First-principles data

tetragonal CuAl$_3$P$_2$Se$_2$ (#115) was studied in r2SCAN meta-GGA, where its 11 component of the elastic stiffness tensor in Voigt notation equals 147 GPa, its 12 component of the elastic stiffness tensor in Voigt notation equals 36.5 GPa, its 13 component of the elastic stiffness tensor in Voigt notation equals 62.8 GPa, its 33 component of the elastic stiffness tensor in Voigt notation equals 113 GPa, its 44 component of the elastic stiffness tensor in Voigt notation equals 49.5 GPa and its 66 component of the elastic stiffness tensor in Voigt notation equals 26.3 GPa.
Within r2SCAN meta-GGA, ZrW2O8 (Pmn21) is found to have a 11 component of the elastic stiffness tensor in Voigt notation of 127 GPa, a 12 component of the elastic stiffness tensor in Voigt notation of 64.8 GPa, a 13 component of the elastic stiffness tensor in Voigt notation of 49.3 GPa, a 22 component of the elastic stiffness tensor in Voigt notation of 94.2 GPa, a 23 component of the elastic stiffness tensor in Voigt notation of 53.8 GPa and a 33 component of the elastic stiffness tensor in Voigt notation of 138 GPa.
monoclinic CaLaGa$_3$OS$_6$ (#4) was studied in r2SCAN meta-GGA, where its 44 component of the elastic stiffness tensor in Voigt notation equals 30.9 GPa, its 55 component of the elastic stiffness tensor in Voigt notation equals 27.5 GPa, its 66 component of the elastic stiffness tensor in Voigt notation equals 27.7 GPa, its 15 component of the elastic stiffness tensor in Voigt notation equals 3.3 GPa, its 25 component of the elastic stiffness tensor in Voigt notation equals 0.8 GPa and its 35 component of the elastic stiffness tensor in Voigt notation equals 2.0 GPa.
monoclinic MnTiVSe$_2$S$_2$ (#8) was studied in r2SCAN and PBEsol+U, where its 46 component of the elastic stiffness tensor in Voigt notation equals -7.9 GPa.